Computed values

Within r²SCAN, double perovskite Ba2MgMoO6 is found to have a density of 6.14 g/cm³, a formation energy with respect to competing phases of -38 meV per atom and a cohesive energy per atom of 5.74 eV per atom.
MnNa2O4 (Cmcm, No. 63) was studied in r2SCAN+U (remark: the magnetic order is undecided), where its site magnetic moment (max.) equals 0.84 μ_B, its volume magnetization μ0M equals 0.12 T and its energy of the lowest non-ferromagnetic order relative to the ferromagnetic state equals 0.0 meV per magnetic atom.
HfO3Zn (R3c, No. 161) was studied in r²SCAN, where its average volume per atom equals 11.5 Å³/atom.
Mo5Si2 (I4/mmm, No. 139) was studied in r²SCAN, where its E_form equals -0.21 eV per atom.